First-principles data

Calculations on the (20-1) surface of ZrMoSb4 (Cm) (slab: large) with RPBE yield an adsorption energy of OH by RPBE of -0.64 eV.